Calculated properties

crystal; space group; method; remark; energy of mixing from TaAlCo4 and TaAlCu4 in the F-43m structure [meV/atom]
TaAlCo2Cu2; Imm2, #44; WC; doubtful: it includes the strain energy of another functional's geometry; -0.814